DFT results

Ta2Br5Cl3 [Cm], neutral Li interstitial, 30-atom cell | PBE+rVV10L | total magnetic moment per cell: 0.917 μ_B | maximum local spin moment: 0.158 μ_B